Computed values

1. TaOAt2(100) slab (C2/m): r²SCAN+rVV10 ionisation energy I at the semilocal level 4.53 eV, CBM depth below vacuum (semi-local functional) 3.61 eV
2. Si: silicon with 3 Si and 1 H added, in charge state +1, structure b144ad: r2SCAN meta-GGA E − E_start 0.07 eV